Calculated properties

Ga4Nb2Ca in I4/mmm, (112) facet
functional: r²SCAN
specific surface energy: 1.40 J/m^2